Computed values

amorphous SiO₂ surface with an OH density of 4.1 nm⁻², reaction O-H* + Ge2H6 → O-GeH3* + GeH4, slab cell with a surface area of 1.45 nm² | ωB97M-V//r²SCAN+rVV10 (remark: r2SCAN+rVV10 missed its lab check on barriers; one patch of a glass that a learned potential made; the slab has a lower form) | activation energy from the adsorbed state: 2.26 eV | ΔE‡ relative to the separated reactants: 1.68 eV
tetragonal (P42/nmc) HfO2 with Gd on 12.5% of the cation sites and compensating vacancies on 3.12% of the O sites, stress-free, one quasi-random Hf28Gd4O62 cell | PBEsol (remark: not checked against measurements; the tetragonal cell is distorted, and is tetragonal only on average) | minimum pseudocubic lattice parameter: 5.109 Å | intermediate pseudocubic lattice constant: 5.112 Å | longest pseudocubic lattice parameter: 5.131 Å
bixbyite In₂O₃ [Ia-3, No. 206], Fᵢ–F_O center, charge +1, spin 1/2, about C1 symmetry, nucleus: In with 6 O at 2.08 to 2.26 Å, 2.16 Å from the atom with the most spin | r²SCAN on HSE06 geometries | ¹¹⁵In nuclear quadrupole coupling constant: 227 MHz | spin density integrated over the atom's Voronoi cell: -0.007 electrons
gas-phase reaction Al(CH3)2Cp → Al(CH3)Cp + CH3 | RPBE//PBE0-D3(BJ) (remark: not checked against measurements) | heat of reaction, ΔH, at 298 K: 276.8 kJ mol⁻¹
atomic F adsorbed on Si-terminated tetragonal MoSi2(112) precovered with 7.3 Si per nm², 1.24 nm² cell | r²SCAN+rVV10//rev-vdW-DF2 (remark: the same calculation in rev-vdW-DF2 missed its lab check on clean surfaces; the surface itself rearranges; the layer rearranges into a lower form than its reference; the search may have missed a lower arrangement of the layer) | adsorption energy E_ads (negative = bound): -5.43 eV | adsorption energy penalty vs. the clean surface (positive = weaker binding): 0.12 eV
fluorinated α-Al2O3(0001), with 15.3 F per nm², reaction Al* + F* + CH4(g) → Al(CH3)* + HF(g) at a top Al atom (originally bonded to 3 O and 3 F), 1.37 nm² cell | ωB97M-V//r²SCAN+rVV10 (remark: not checked against measurements) | ΔE of ligand uptake: 2.91 eV
gas-phase reaction TeH(OMe) → Te + MeOH | transition-state theory on r²SCAN-D4//PBE0-D3(BJ) (remark: not checked against measurements; the products need a change of spin) | log10 of the high-pressure-limit rate constant in s⁻¹ at 200 °C: -3.7 | log10 of the high-pressure-limit rate constant in s⁻¹ at 300 °C: -0.8 | log10 of the high-pressure-limit rate constant in s⁻¹ at 400 °C: 1.2
the reaction Al(CH3)3* + MoO2Cl2* → Al(CH3)3Cl* + MoO2Cl* on Mo(321) | r²SCAN+rVV10//rev-vdW-DF2 (remark: this method puts whole depositions too far uphill) | ΔE of reaction with adsorbates at infinite separation: 0.79 eV
fragmentation of gaseous GeF₂I₂⁺ to GeFI₂⁺ and a neutral F atom | ωB97M-V//ωB97X-D3(BJ) (remark: not checked against measurements) | dissociation energy D_0: 2.95 eV
Ge–H bond oxidation in GeH(GeH₃)₂-H (Ge cluster model) by aqueous ClO⁻, single-step oxidation in 1 M etchant, 3 extra water molecules treated explicitly | ωB97M-V/SMD//B3LYP-D4 (remark: this method missed its lab check; the change with temperature is unreliable; B3LYP-D4 and ωB97M-V disagree, so the saddle may be misplaced; ωB97M-V's barriers for Ge and SiGe are far above those from measured etch rates) | maximum Gibbs energy rise from the reactants or any minimum to a later transition state at 80 °C: 139.4 kJ mol⁻¹ | log10 of the pseudo-first-order Eyring rate constant per bond in s⁻¹ at 80 °C and 1 mol/L etchant: -7.8
ordered Hf₀.₅Zr₀.₅O₂ [Pc, No. 7], Ti_Hf, ordered alloy, lowest-energy configuration for each charge state | DD-r²SCAN (remark: not checked against measurements) | (-1/-2) level relative to the valence band maximum: 5.45 eV | dε(-1/-2)/dP, referenced to the VBM: 31 meV/GPa | linear pressure coefficient of E_CBM − ε(-1/-2): -17 meV/GPa
non-crystalline In–Ga–Zn oxide with [In]:[Ga]:[Zn] = 1:2:1, O atom (bonded to 2 In and 2 Ga; 3.67 Å from the defect) at an O vacancy (charge 0; the missing O was bonded to 1 In, 1 Ga and 1 Zn; nearest metals Ga at 1.6 Å, Zn at 1.8 Å, In at 2.0 Å, Zn at 3.4 Å and Ga at 3.5 Å) | r²SCAN (remark: not checked against measurements; a learned potential made the glass; with the core hole its sign may differ) | O 1s BE shift (initial state only) vs. mean O BE of the defect-free film: -0.06 eV | initial-state O 1s core-level binding energy shift relative to the same atom in the defect-free structure: -0.06 eV